DFT results

ScMg4La3 (No. 123) | HSEsol | mean atomic volume 28.6 Å^3/atom
Rh6Hf2C (No. 225) | PBEsol | DOS within ~0.2 eV of EF 0.649 states/eV per atom | Voigt–Reuss–Hill shear modulus 117.8 GPa | polycrystalline Young's modulus (Hill) 306.8 GPa | second-order elastic constant C11 386.5 GPa | second-order elastic constant C12 194.5 GPa | second-order elastic constant C44 135.1 GPa
MgNi2Al (P4/mmm) | PBEsol | formation energy -0.42 eV per atom
NiCo7Ge4 (No. 12) | SevenNet-l3i5 (machine-learned potential) | incompressibility 200 GPa
Ni6CrSb (No. 123), [110] axis strained uniaxially by -1.6% | MACE-MPA-0 (machine-learned potential) | mean atomic volume 12.0 Å^3/atom
rock-salt HfN, [111] axis strained uniaxially by -1.2% | r²SCAN | DOS within ~0.2 eV of EF 0.296 states/eV per atom | mean Fermi speed 11.02 10⁵ m/s | energy difference ΔE with respect to the unstrained lattice 1.801 meV atom⁻¹ | uniaxial tensile stress (negative in compression) -4.152 GPa
SiGe (P3m1) | GFN1-xTB (tight binding) | incompressibility 76 GPa
KLaBaS3 (No. 63) | HSE06 (remark: doubtful: the cell's symmetry or starting geometry may have kept it from a lower structure) | calculated band gap 2.90 eV
Mg2SnSiN4 (I-4), +2% uniaxial strain along [001] | AM05 | calculated smallest valence-to-conduction band gap at the same k-point 2.386 eV
Ni3Mn3Sc5Mg (No. 44) | HSE12s | DOS within ~0.4 eV of EF 0.337 states/eV per atom | DOS spin polarization near EF 57.34 % | max. atomic spin moment ms 4.483 μ_B
AgCu2Sn4 (R-3m) | r²SCAN | formation energy 0.07 eV per atom
BiLi3Te4 (No. 139) | PET-MAD-S 1.6 (machine-learned potential) | mean atomic volume 27.8 Å^3/atom